* electron-induced dipolar dissociation of gaseous CFBr₂ into Br⁻ and CFBr⁺: PBE0-D3(BJ)//ωB97X-D3(BJ) (remark: not checked against measurements) thermodynamic threshold energy at 0 K 8.56 eV
* gaseous Ni(O2CH)2, name: bis(formato)nickel: B2GP-PLYP-D3(BJ)//ωB97X-D3(BJ) (remark: not checked against measurements) negative-ion vertical detachment energy 2.67 eV
* h-BN [No. 194], substitutional Ag on the B site, at the chemical-potential limit giving the lowest formation energy, Δμ(Ag) = 0 eV, Δμ(B) = -1.77 eV (elemental references): r2SCAN+rVV10 with HSE06 band edges + a polaron self-interaction correction (remark: not converged with the cell's size; not checked against measurements) E_form at the VBM (q = -1) 10.45 eV
* clean Mo(110) surface, reaction Mo(CO)6 → Mo(CO)5* + CO* at a full inhibitor layer of butanethiol (bound by BuSH → C4H9S* + ½ H2; 5.9 per nm²), less one molecule per cell,, in-plane cell area 1.54 nm²: optB88-vdW//r2SCAN+rVV10 (remark: not checked against measurements; a higher saddle may lie on the way; from a constrained structure, not a true saddle; the inhibitors move aside, over an unknown barrier) ΔETS (vs. separated reactants) -1.18 eV, change in transition-state energy due to the inhibitor (inhibited − uninhibited, most favorable site on each) 3.13 eV
* TiN [No. 225], isobaric, 4 GPa hydrostatic pressure: DFT (PBEsol) lattice parameter a 4.186 angstrom; vs lab value: TiN (Fm-3m) at ambient pressure: a = 4.22 Å
* Al₄Pt₁₃Y₆ [No. 229], relaxed using the r2SCAN functional: HSE06 hybrid DFT ⟨vF⟩ 5.66 ×10⁵ m/s
* zinc-blende Si₀.₅Ge₀.₅, H interstitial defect next to an O interstitial defect, an ordered alloy, charge -1, Cs symmetry, atom: the defect's H, with 1 Si as neighbours: r2SCAN meta-GGA largest principal self-force constant with all other atoms frozen 8.31 eV/Å², self-force constant along the middle principal axis with the rest of the lattice frozen 3.06 eV/Å², minimum principal value of the onsite force-constant tensor Φii (all other atoms clamped) 2.24 eV/Å², ΔZPE (H − D, harmonic approximation) 57 meV
* a-In–Ga–Zn–O with cation ratio In:Ga:Zn = 3:1:2, O atom (neighbours Ga at 1.90 Å (which has 4 O), Zn at 2.04 Å (3 O), In at 2.17 Å (6 O), In at 2.49 Å (6 O); 3.14 Å from the defect) at an O vacancy (charge +1; the missing O was bonded to 1 In, 1 Ga and 2 Zn; nearest metals Zn at 2.1 Å, Zn at 2.1 Å, In at 2.5 Å, Ga at 2.9 Å and Ga at 3.2 Å): HSE06 on r2SCAN geometries (remark: not checked against measurements; a learned potential made the glass; it may ionize in a larger cell; this form is never the stable one in HSE06) isotropic hyperfine interaction constant of the ¹⁷O nucleus -67.0 MHz, ¹⁷O hyperfine principal value (smallest in magnitude) -61.1 MHz, intermediate-magnitude principal value of the ¹⁷O hyperfine tensor -61.5 MHz, ¹⁷O hyperfine tensor eigenvalue of greatest magnitude -78.5 MHz